Q: What does r2SCAN meta-GGA give for Ga2 Sr2 Zn1 (#12)?
A: The lowest zone-centre optic mode frequency (negative when imaginary) is 54.44 1/cm.

Task: estimate the PBEsol+DMFT result for Fe3Al (Fm-3m).
Answer: largest long-lived d-shell local moment in the paramagnetic state 2.296 Bohr magnetons and largest instantaneous d-shell magnetic moment 2.598 Bohr magnetons

Q: What does HSE06 hybrid DFT give for a neutral P vacancy in La6 P2 S3 Si1 (#12) (36 atoms/cell)?
A: The mean density of states in a window of roughly ±0.4 eV centred on EF is 0.306 states/eV per atom.

Q: What does DFT (PBEsol) give for B-site Hg (site 3 of 3) in Al1 As2 B1 (#8) (1/8 substitution)?
A: The calculated HOMO-LUMO energy gap ΔEHL is 0.000 eV.

Q: What does r2SCAN meta-GGA give for the (10-10) surface of AuBi2Sb (R-3m) (3.7 Å film)?
A: The surface formation energy is 0.4 J/m^2.

Q: What does r2SCAN+D3(BJ) give for a 2D sheet of Ga1 In1 Se3 (#11) (layer count 4)?
A: The EA is 4.7 eV.

Q: What does evGW@r2SCAN give for Pb3 Se2 Sn1 Te2 (#12)?
A: The calculated VBM–CBM gap is 0.4 eV.

Q: What does vdW-DF3-opt2 give for As-site Ga in As1 Au2 Ba2 Sn1 (#187) (1/4 substitution) (remark: doubtful: it includes the strain energy of another functional's geometry)?
A: The substitutional energy is 0.8 eV.

Q: What does optPBE-vdW give for Cs2 H2 S4 Th1 (110) (#2) (9.8 Å thick) (remark: doubtful: it includes the strain energy of another functional's geometry)?
A: The surface formation energy is 0.4 J/m^2.

Q: What does r2SCAN meta-GGA give for TiNb3Ni4 (I4mm)?
A: The mean density of states in a window of roughly ±0.4 eV centred on EF is 0.607 states/eV per atom and the alloy formation enthalpy from the P4/nmm parent compounds TiNi and NbNi is -32.27 meV/atom.

Q: What does r2SCAN meta-GGA give for Ag1 Au4 Pt1 (110) (#36) (8.4 Å thick)?
A: The mean distance to the closest neighbouring atom is 2.737 Å, the film thickness t from the outermost nuclear positions is 7.350 Å and the minimum nearest-neighbour distance is 2.612 Å.

Q: What does DFT (PBEsol) give for C2 Si1 Ti2 W1 (#156)?
A: The mean density of states in a window of roughly ±0.4 eV centred on EF is 0.388 states/eV per atom.

Task: estimate the DFT-LDA result for a neutral Ag vacancy (site 1 of 7) in Ag14 Ga1 Sn1 (#38) (32 atoms/cell).
Answer: mean density of states in a window of roughly ±0.4 eV centred on EF 0.303 states/eV per atom

Q: What does PET-OMat-S (machine-learned potential) give for a neutral Se-on-Te antisite defect (site 1 of 4) in ordered PbSnSe₀.₇₅Te₁.₂₅ (#8) (vs. pure elements, 32 atoms/cell)?
A: The energy of formation is -0.3 eV.

Q: What does DFT (PBEsol) give for Si-site Tl in a sheet of Sc1 Se3 Si1 (1/8 substitution)?
A: The EA is 5.4 eV.

Q: What does DFT (PBEsol) give for Br6 Cr1 Mg1 Rb1 (112̄0) (#149) (6.6 Å thick)?
A: The EA is 5.6 eV.